crystal, space group, theory, result
AlMg₃Yb₄, Im3̄m, r²SCAN, largest atomic moment 0.12 μB; magnetisation 0.03 T; size of the spin polarisation at Fermi level 51 %; lead of parallel spins over the best other order 0.0 meV per magnetic atom
NbMoB2, Amm2, PBE, density 8.01 g/cm³; energy above competing phases -6 meV/atom; cohesive energy 7.11 eV/atom; states at Fermi level 0.40 per eV per atom
MgCs₂F₄, I4/mmm, r²SCAN, density 4.72 g/cm³; energy above competing phases 3 meV/atom; cohesive energy 4.28 eV/atom
ZrCuKSe₃, Cmcm, r²SCAN+rVV10, net moment 0.0 μB per atom
MgThSi, I4/mmm, r²SCAN, volume 23 Å³ per atom
CsLa3O4F2, P-3m1, HSE06, net moment 0.0 μB per atom
Zn₄Pt₅Rh₅Mn₆, P4/m, PBE, density 12.20 g/cm³; energy above competing phases 32 meV/atom; cohesive energy 4.59 eV/atom; states at Fermi level 0.75 per eV per atom
wolframite indium tantalate, P2/c, HSE06, theoretical least direct gap 5.53 eV; density 8.25 g/cm³; energy above competing phases -54 meV/atom
Ga2TiO5, Cmcm, r²SCAN, theoretical band gap 3.4 eV
Mn₂NiNaO₆, Cm, PBE, largest atomic moment 2.31 μB; magnetisation 0.49 T
SrCdO2, Pmmn, HSE06, theoretical band gap 2.9 eV
BeMg₂Se₃, Cmc2₁, DD-r²SCANH with spin-orbit coupling, excess of the least direct gap over the band gap by DD-r2SCANH 0.00 eV